Q: What does DFT (PBE) give for gallium orthoborate [No. 167] (on the lattice of InBO3) (remark: without LO-TO splitting)?
A: The highest Γ-point phonon frequency is 1068 cm⁻¹.

Task: estimate the SevenNet-l3i5 (machine-learned potential) result for PdPt₅ intermetallic [No. 187] (remark: without LO-TO splitting).
Answer: highest Γ-point phonon frequency 170 cm⁻¹